Mg₃BiSb₅ (space group R3m, No. 160); r²SCAN+rVV10; incompressibility: 39 GPa
AlV3O6F2 (space group Pmma); r²SCAN+U (remark: the magnetic order is undecided); max. atomic moment: 1.43 μB; saturation magnetic polarisation J_s: 0.39 T; energy change from FM to the most stable non-FM ordering: 0.0 meV per magnetic atom
Ca₃PbTe₄ (space group Pm3̄m, No. 221), carriers: holes, per-atom: 0.1; r2SCAN meta-GGA; r2SCAN superconducting transition temperature at a doping of 0.1 holes per atom: 1.3 K; superconducting critical temperature T_c at a hole doping of 0.1 per atom (anisotropic theory, r2SCAN): 2.9 K; r2SCAN λ_ep at a hole doping of 0.1 h⁺/atom: 0.54; logarithmic average frequency of the Eliashberg function α²F(ω) from r2SCAN with 0.1 doped holes per atom: 7.6 meV
Ta3Si2N6 (space group P63/mmc); r2SCAN meta-GGA; magnetic moment: 0.0 Bohr magnetons per atom
Ba₂TiTa₂O₆(BO₃)₂ (space group R3̄, No. 148); r²SCANh; computed band gap E_g: 3.4 eV
AgHgCdInS4 (space group Pc); r²SCAN+rVV10; magnetic moment: 0.0 Bohr magnetons per atom
Hf₅Al₃N (space group P6₃/mcm, No. 193); r2SCAN meta-GGA; shear modulus G: 91 GPa; elastic modulus: 224 GPa
Tm₂Au₂In (space group P4/mbm, No. 127); r2SCAN meta-GGA (remark: 4f moments left out); magnetic moment: 0.0 Bohr magnetons per atom
β-GaN, temperature: 400; r2SCAN meta-GGA; highest principal lattice thermal conductivity (LTC) at 400 K from an r2SCAN phonon BTE calculation: 162.37 W/m-K; isotropic average of the lattice thermal conductivity tensor at 400 K without isotopic disorder (phonon Boltzmann equation, r2SCAN meta-GGA): 212.84 W/m-K; 4-phonon to total scattering rate ratio for heat-carrying modes (phonon BTE, r2SCAN, 400 K): 10.0 %; phonon mean free path at 50% cumulative lattice thermal conductivity at 400 K (BTE, r2SCAN): 182.2 nm; lattice thermal conductivity along the a axis at 400 K from the Boltzmann transport equation with r2SCAN: 162.37 W/m-K; κ_lat,b (400 K, BTE, r2SCAN): 162.37 W/m-K
MgAs₂O₆ (space group P3̄1m, No. 162); a fit to the RPA's screening (on r²SCAN's bands); screening parameter: 1.49 Å⁻¹
Cs₂Tl₂PdSn₂Te₉ (space group Fmmm, No. 69); r²SCAN+rVV10; E_f: -0.5 eV per atom
Mg₂InSbTe₂ (space group P3m1, No. 156), start: r²SCAN, carriers: holes; G0W0@r²SCAN, with spin-orbit coupling where it matters, averaged at 300 K, over all directions; average hole effective mass (G0W0): 0.22 m₀
DyHS (space group P4/nmm, No. 129); r²SCAN+rVV10; E_f: -1.8 eV per atom
Nb₆InSn (space group Pm3̄, No. 200), gap: HSE06; PBEsol, with independent particles; film thickness required to reach an optical density of 3 at 193 nm: 46 nm; real part of the film's complex refractive index at 193 nm: 1.51; extinction coefficient k of the film at 193 nm: 2.33
Rb4Hf2(O2)F10 (space group Immm); r²SCAN+rVV10; magnetic moment: 0.0 Bohr magnetons per atom
CuTiNbO₅ (space group P2₁/c, No. 14), no spin; HSE06 hybrid DFT; computed minimum direct energy gap: 2.46 eV; volumetric mass density: 4.78 g/cm³
perovskite ScVO₃; r²SCAN+U; volumetric mass density: 4.62 g/cm³; signed distance to the hull of all other phases (positive above): 35 meV atom⁻¹
LaCrS₃ (space group Pnma, No. 62); r²SCAN, over all directions; electron effective mass: 0.97 m₀
Sr₅Rh₂Pd₂Ge₄H₅F (space group I4̄m2, No. 119); GGA-PBEsol; E_f: -0.9 eV per atom
ZnSb₂ (space group P4₁2₁2, No. 92); HSE06 hybrid DFT; computed band gap E_g: 1.4 eV
K₃Zn₇TlSn₆Sb₁₀(112̄0) surface (space group R3c, No. 161); r2SCAN meta-GGA; ionisation energy: 4.0 eV
Hg2GeTe4 (space group Pc), start: r²SCAN, carriers: electrons; G0W0@r²SCAN, with spin-orbit coupling where it matters, averaged at 300 K, over all directions; mean effective mass of conduction electrons from one-shot GW: 0.09 m₀
Mg4HfN4 (space group P-1); r2SCAN meta-GGA; magnetic moment: 0.0 Bohr magnetons per atom
CaNd₆Sc₇Te₁₄ (space group R3̄, No. 148), wavelength: 633, thickness: 10; r2SCAN meta-GGA; CIELAB b*: -13; C* value in CIELAB colour space: 24; solar absorptance of a flat surface: 52 %; visible light transmittance of a film 10 nm thick: 78 %; spectral width of the hyperbolic region: 0.00 eV; 633 nm reflectivity contrast between light polarizations: 2 points
Sc₃SeS₂ (space group P3̄m1, No. 164), spin-orbit: if heavy; anisotropic Eliashberg theory in r²SCAN; superconducting transition temperature from anisotropic Eliashberg theory in r2SCAN, including any correction for spin-orbit coupling: 7.4 K
SrThAsP (space group F4̄3m, No. 216); r²SCAN+rVV10, from the elastic constants; polycrystalline longitudinal sound velocity: 4.57 km/s; shear-wave speed in the polycrystal: 2.69 km/s; Debye characteristic temperature from elastic data: 288 K
In₂C₃Te₃ (space group P3m1, No. 156), temperature: 300; r²SCAN+rVV10 (remark: without scattering by electrons); highest principal lattice thermal conductivity (LTC) at 300 K from an r2SCAN phonon BTE calculation: 99.39 W/m-K; isotropic average of the lattice thermal conductivity tensor at 300 K without isotopic disorder (phonon Boltzmann equation, r2SCAN meta-GGA): 72.68 W/m-K; lattice thermal conductivity along the a axis at 300 K from the Boltzmann transport equation with r2SCAN: 99.39 W/m-K; κ_lat,b (300 K, BTE, r2SCAN): 99.39 W/m-K; lattice thermal conductivity κ_L in the c direction at 300 K from the phonon BTE with the r2SCAN functional: 0.60 W/m-K
AlHf3S6 (space group C2/m); r²SCAN+rVV10; principal plasma energy ratio ħω_p,mid/ħω_p,max: 0.87; solar absorptance of a flat surface: 60 %; visible light transmittance of a film 10 nm thick: 78 %; localised surface plasmon Q factor (−ε_1/ε_2) for 633 nm light: 0.00; reflectance at 633 nm: 27 %; 633 nm reflectivity contrast between light polarizations: 29 points
Li₂LaAlS₄ (space group I4̄2m, No. 121); r2SCAN meta-GGA; TDDFT reflectance at 58.4 nm: 6.4 %; TDDFT reflectance at 30.4 nm: 0.37 %; absorption length at 58.4 nm (TDDFT): 14.8 nm; absorption length at 30.4 nm (TDDFT): 116.1 nm
CrBO₃ (space group R3̄c, No. 167), temperature: 300; r2SCAN meta-GGA; 4-phonon to total scattering rate ratio for heat-carrying modes (phonon BTE, r2SCAN, 300 K): 2.4 %; phonon mean free path at 50% cumulative lattice thermal conductivity at 300 K (BTE, r2SCAN): 74.6 nm
BaCdZnSb₂ (space group Pnma, No. 62), temperature: 600, bands: hse06, carriers: electrons, doping: 19; perturbation theory (r²SCAN); ε_∞ used in AMSET: 15.6
Zr₂Rh₂GeTe (space group P4̄m2, No. 115); GGA-PBEsol; incompressibility: 152 GPa